Computed values

Task: estimate the r²SCAN+rVV10 result for AlEt3 adsorbed on bare CoSi2(111), ending in a Si-Co-Si trilayer (coverage 0.91 per nm², intact) (remark: at best metastable, as a reacted form is lower in r2SCAN+rVV10).
Answer: shortest adsorbate–surface Al–Co distance 2.57 Å, shortest adsorbate–surface Al–Si distance 2.56 Å, shortest adsorbate–surface C–Co distance 2.17 Å, largest change in Al-C bond length on adsorption 0.319 Å and largest change in C-H bond length on adsorption 0.018 Å

Task: estimate the HISS result for N on Si's site near the interface of Al2O3 on Si(001) (distance from interface 1 3.5 Å, within Si, upper (001) face adjoining Al2O3) (remark: one site in one model; shallow levels aren't counted; includes a wider rearrangement of the stack).
Answer: ground-state charge state in the p-type limit (E_F at the Si VBM) 1 e and most stable charge state for a Fermi level at the Si conduction-band edge -1 e